Calculations on a Zn atom (bonded to 3 O and 1 H; to 4 O without the defect; 1.89 Å from the defect) at an O vacancy holding one H (charge +1; as H on metal; the missing O was bonded to 1 In, 2 Ga and 1 Zn; nearest metals Ga at 2.0 Å, Ga at 2.0 Å, Zn at 2.1 Å, In at 2.4 Å and Zn at 3.7 Å) in amorphous InGaZnO4 of low density (5.24 g/cm³) with DFT (r2SCAN) (remark: not checked against measurements; a learned potential made the glass; the structure isn't a minimum in HSE06; without the cell's charged background, about 0.2 eV higher per unit of positive charge; with the core hole its sign may differ) yield an initial-state Zn 1s binding-energy shift (relative to its element's mean in the defect-free film) of 0.73 eV and an initial-state Zn 1s binding-energy shift (relative to the same atom without the defect) of 0.46 eV.